First-principles data

HSE06 hybrid DFT run on SrMoO4 in Cmcm, (100) surface, 3.8 Å film finished: average distance from each atom to its closest neighbor = 1.875 angstrom, slab thickness between the outermost nuclei = 2.671 angstrom, closest atom–atom distance = 1.734 angstrom
HSE06 hybrid DFT run on In4NAs3 in P2_1, monoclinic, neutral As vacancy defect (site 1 of 3), 32-atom simulation cell, with respect to the elemental phases (remark: doubtful: it includes the strain energy of another functional's geometry) finished: defect formation energy = 1.50 eV